DFT results

In2NaAgTe4 [Amm2, orthorhombic] was studied in DFT-PBEsol, where its crystal density equals 5.206 g/cc and its ⟨d_NN⟩ equals 2.796 Å.

β-InSe [P63/mmc] (started as P63/mmc) was studied in r2SCAN+SOC (remark: doubtful: it includes the strain energy of another functional's geometry), where its ΔE_f equals -0.68 eV atom⁻¹. In the lab, InSe (phase not stated) shows a formation enthalpy of -28.2 kcal/mol (298 K, combustion calorimetry).

MnRb2Br4 [Fmmm, orthorhombic] (-1% uniaxial strain along [001]) was studied in BLYP, where its magnetization M equals 0.00 Bohr magnetons per atom.

C6N6O3 [P21/c, monoclinic] (at 2 GPa) was studied in HSE06+D3(BJ) (remark: without LO-TO splitting), where its highest phonon wavenumber at q = 0 (without LO–TO splitting) equals 2401 cm⁻¹.

ZrSnPtSe3Te3 [Cm] (+1.6% biaxial strain in the (100) plane) was studied in r2SCAN+rVV10, where its calculated VBM–CBM gap equals 0.00 eV.

Ti3Sr2BaO9 [P-3m1, trigonal] (+2.4% biaxial strain in the (0001) plane) was studied in DFT-r2SCAN, where its CBM effective mass equals 0.63 mₑ.

Within PBEsol+SOC, CuZn3O4 [P-43m, cubic] is found to have a maximum local spin moment of 0.540 μB and a highest atom-resolved orbital moment m_L in absolute value of 0.140 μB.

Within DFT-PBEsol, Gd4Rb3CsO8 [R-3m, rhombohedral] is found to have a bulk modulus B_0 of 83 GPa.

Sc5Sb4S [I4/m, tetragonal] was studied in PET-OMat-S (machine-learned potential), where its atomic volume equals 24.0 Å^3/atom.

AgH2OCl [Pmma, orthorhombic] (+2% biaxial strain in the (001) plane, other dimensions held) was studied in DFT-PBEsol (remark: doubtful), where its m_h* (harmonic average over directions) equals 0.961 mₑ.

WAs2 (tungsten diarsenide) [C2/m, monoclinic] was studied in vdW-DF-C09 (remark: doubtful: it includes the strain energy of another functional's geometry), where its ΔE_f equals 0.54 eV atom⁻¹.

PbGe3 [R3m, rhombohedral] (on the lattice of SnGe3) was studied in DFT-r2SCAN, where its ⟨d_NN⟩ equals 2.510 Å and its average nearest-neighbor distance at the 4-coordinate Pb site equals 2.633 Å.